r2SCAN on HSE06 geometries predicts that Mg on B's site next to N on B's site in h-BN (P63/mmc) (at the measured lattice, charge +2, spin 1/2, about C1 symmetry, nucleus: N with 2 B at 1.39 to 1.42 Å and 1 Mg at 1.94 Å, 2.66 Å from the atom with the most spin) (remark: in a test radical the isotropic part was over 25% off the all-electron value) has an isotropic hyperfine parameter A_iso of ¹⁴N of 35.6 MHz and an axial part b of the ¹⁴N hyperfine interaction (A∥ = a_iso + 2b) of 9.79 MHz.

PBEsol on HSE06 geometries predicts that Ca on Ga's site next to interstitial H in wurtzite GaN (P63mc) (charge +1, spin 1/2, about C1 symmetry, nucleus: N with 4 Ga at 1.92 to 1.96 Å, 2.92 Å from the atom with the most spin) has an isotropic hyperfine parameter A_iso of ¹⁴N of 1.60 MHz, an axial part b of the ¹⁴N hyperfine interaction (A∥ = a_iso + 2b) of 3.20 MHz, a quadrupolar coupling constant C_Q for nitrogen-14 of 0.26 MHz and a spin-up minus spin-down electron count in the atom's Voronoi cell of 0.060 electrons.

HSE gives Be on Al's site next to Si on Al's site in wurtzite AlN (P63mc) (charge +1, spin 1/2, about Cs symmetry, nucleus: N with 4 Al at 1.89 to 1.90 Å, 2.89 Å from the atom with the most spin, mean of 2 alike) an isotropic hyperfine parameter A_iso of ¹⁴N of 3.50 MHz, an axial part b of the ¹⁴N hyperfine interaction (A∥ = a_iso + 2b) of 2.48 MHz, a quadrupolar coupling constant C_Q for nitrogen-14 of 0.21 MHz, an EFG asymmetry parameter η of 0.45, a spin-up minus spin-down electron count in the atom's Voronoi cell of 0.043 electrons and a net s-electron spin within the atom's projector augmented-wave sphere of 0.002 electrons.

DD-PBE0 on HSE06 geometries predicts that the complex formed by magnesium replacing silicon and titanium replacing silicon in beta-Si₃N₄ (P6₃/m, No. 176) (charge -1, spin 1/2, about C1 symmetry, nucleus: N with 3 Si at 1.73 to 1.77 Å, 2.85 Å from the atom with the most spin) has an isotropic hyperfine parameter A_iso of ¹⁴N of 5.69 MHz, an axial part b of the ¹⁴N hyperfine interaction (A∥ = a_iso + 2b) of 4.67 MHz, a quadrupolar coupling constant C_Q for nitrogen-14 of -1.53 MHz and a spin-up minus spin-down electron count in the atom's Voronoi cell of 0.080 electrons.